[r2SCAN+rVV10] monoclinic ZrO2(-111) hydroxylated to 4.5 bridging OH/nm², reaction O-H* + Ti(OiPr)4 → O-Ti(OiPr)3* + iPrOH (first ligand exchange), simulation cell of area 1.33 nm² (remark: charges from the smooth valence density): q_Bader(reacting H) at the TS = 0.65 e, q_Bader(reacting Ti) at the TS = 2.32 e
[r2SCAN+rVV10] α-cristobalite SiO2(101) at a hydroxyl coverage of 4.9 nm⁻² (one OH per silanol Si), reaction O-H* + Al(iBu)3 → O-Al(iBu)2* + isobutane (first ligand exchange), simulation cell of area 1.63 nm² (remark: charges from the smooth valence density): q_Bader(reacting H) at the TS = 0.56 e, q_Bader(reacting Al) at the TS = 2.31 e, q_Bader(reacting C) at the TS = -0.61 e